{"formula": "CsAc2CuTeSe3", "sg": "Cmcm", "case": "neutral Te vacancy, Te-rich", "xc": "r2SCAN+rVV10", "formation energy [eV]": 4.59}
{"formula": "Bi4MgS7", "sg": "P-3m1", "case": "neutral Bi vacancy, Bi-rich", "xc": "r2SCAN+rVV10", "formation energy [eV]": 3.05}
{"formula": "tetragonal Ta₂N₃", "sg": "P4̄m2, No. 115", "case": "neutral vacancy on the nitrogen sublattice (V_N), N-rich", "xc": "DFT-r2SCAN", "formation energy [eV]": 2.29}
{"formula": "Ba2AgInTe4", "sg": "I-42m", "case": "neutral Ag vacancy, Ag-rich", "xc": "r2SCAN+rVV10", "formation energy [eV]": 0.94}
{"formula": "monoclinic CuNb₃O₈", "sg": "P2₁/c, No. 14", "case": "neutral vacancy on the oxygen sublattice (V_O), O-rich", "xc": "DFT-r2SCAN", "formation energy [eV]": 4.76}
{"formula": "cubic Y₅Al₃Se₁₂", "sg": "Ia3̄d, No. 230", "case": "neutral vacancy on the selenium sublattice (V_Se), Se-rich", "xc": "r2SCAN+rVV10", "formation energy [eV]": 3.19}
{"formula": "Zr₃AlC₂ MAX phase", "case": "neutral vacancy on the aluminum sublattice (V_Al), Al-rich", "xc": "DFT-r2SCAN", "formation energy [eV]": 2.33}
{"formula": "Ba2AgAsSe", "sg": "P63/mmc", "case": "neutral Ag vacancy, Ag-rich", "xc": "r2SCAN+rVV10", "formation energy [eV]": 0.50}
{"formula": "rhombohedral NaScSe₂", "sg": "R3̄m, No. 166", "case": "neutral vacancy on the scandium sublattice (V_Sc), Sc-rich", "xc": "DFT-r2SCAN", "formation energy [eV]": 8.19}
{"formula": "orthorhombic GaVO₄", "sg": "Cmcm, No. 63", "case": "neutral vacancy on the oxygen sublattice (v_O), O-rich", "xc": "DFT-r2SCAN", "formation energy [eV]": 4.97}
{"formula": "tetragonal Sr₄SmAsS₄", "sg": "I4/m, No. 87", "case": "neutral vacancy on the sulfur sublattice (V_S), S-rich", "xc": "r2SCAN+rVV10", "formation energy [eV]": 5.36}
{"formula": "rhombohedral MnFeCo₂Al₄", "sg": "R3̄m, No. 166", "case": "neutral vacancy on the manganese sublattice (V_Mn), Mn-rich", "xc": "DFT-r2SCAN", "formation energy [eV]": -0.18}
{"formula": "Sc2Cu2Ag", "sg": "I4/mmm", "case": "neutral Cu vacancy, Cu-rich", "xc": "DFT-r2SCAN", "formation energy [eV]": 0.96}
{"formula": "orthorhombic LiSr₄BiTe₃", "sg": "Pbcm, No. 57", "case": "neutral vacancy on the tellurium sublattice (V_Te), Te-rich", "xc": "r2SCAN+rVV10", "formation energy [eV]": 4.64}
{"formula": "hexagonal KAgSe", "sg": "P6₃/mmc, No. 194", "case": "neutral vacancy on the silver sublattice (V_Ag), Ag-rich", "xc": "r2SCAN+rVV10", "formation energy [eV]": 0.22}
{"formula": "orthorhombic TaMo₂Ga₂B₄", "sg": "Pmma, No. 51", "case": "neutral vacancy on the gallium sublattice (V_Ga), Ga-rich", "xc": "DFT-r2SCAN", "formation energy [eV]": 0.14}
{"formula": "rhombohedral KScSe₂", "sg": "R3̄m, No. 166", "case": "neutral vacancy on the selenium sublattice (V_Se), Se-rich", "xc": "DFT-r2SCAN", "formation energy [eV]": 4.47}
{"formula": "tetragonal Ni₈PdCu", "sg": "P4/m, No. 83", "case": "neutral vacancy on the copper sublattice (V_Cu), Cu-rich", "xc": "r2SCAN+rVV10", "formation energy [eV]": 1.52}
{"formula": "2H-MoTe₂", "case": "neutral vacancy on the tellurium sublattice (V_Te), Te-rich", "xc": "DFT-r2SCAN", "formation energy [eV]": 2.70}
{"formula": "WAlB", "sg": "I41/amd", "case": "neutral Al vacancy, Al-rich", "xc": "DFT-r2SCAN", "formation energy [eV]": 0.71}
{"formula": "trigonal Hf₉Al₈B₁₂", "sg": "P3̄m1, No. 164", "case": "neutral vacancy on the aluminum sublattice (V_Al), Al-rich", "xc": "DFT-r2SCAN", "formation energy [eV]": 0.48}
{"formula": "monoclinic NiPdSi₂", "sg": "P2₁/m, No. 11", "case": "neutral vacancy on the nickel sublattice (V_Ni), Ni-rich", "xc": "DFT-r2SCAN", "formation energy [eV]": 1.79}
{"formula": "Na5Ca7Co4N12", "sg": "Pm", "case": "neutral N vacancy, N-rich", "xc": "DFT-r2SCAN", "formation energy [eV]": 0.46}
{"formula": "cubic Ag₄(SO₄)Te", "sg": "P2₁3, No. 198", "case": "neutral vacancy on the silver sublattice (V_Ag), Ag-rich", "xc": "DFT-r2SCAN", "formation energy [eV]": 1.14}
{"formula": "CsKGe2", "sg": "P23", "case": "neutral K vacancy, K-rich", "xc": "DFT-r2SCAN", "formation energy [eV]": 1.09}
{"formula": "triclinic Mn₁₀AlSi₉N₂₀", "sg": "P1, No. 1", "case": "neutral vacancy on the nitrogen sublattice (V_N), N-rich", "xc": "DFT-r2SCAN", "formation energy [eV]": 2.22}
{"formula": "tetragonal Ti₂CN", "sg": "P4/mmm, No. 123", "case": "neutral vacancy on the nitrogen sublattice (V_N), N-rich", "xc": "DFT-r2SCAN", "formation energy [eV]": 3.05}
{"formula": "hexagonal Hf₃GeN₂", "sg": "P6₃/mmc, No. 194", "case": "neutral vacancy on the nitrogen sublattice (V_N), N-rich", "xc": "DFT-r2SCAN", "formation energy [eV]": 3.57}
{"formula": "Hf17TiO19N11", "sg": "Cm", "case": "neutral N vacancy, N-rich", "xc": "DFT-r2SCAN", "formation energy [eV]": 4.73}
{"formula": "Ca8AuB5N10", "sg": "P4/mmm", "case": "neutral N vacancy, N-rich", "xc": "DFT-r2SCAN", "formation energy [eV]": 1.89}
{"formula": "tetragonal MnScN", "sg": "P4/mmm, No. 123", "case": "neutral vacancy on the nitrogen sublattice (V_N), N-rich", "xc": "DFT-r2SCAN", "formation energy [eV]": 4.02}
{"formula": "hexagonal Ta₄PtZn₂", "sg": "P6/mmm, No. 191", "case": "neutral vacancy on the tantalum sublattice (V_Ta), Ta-rich", "xc": "DFT-r2SCAN", "formation energy [eV]": 1.87}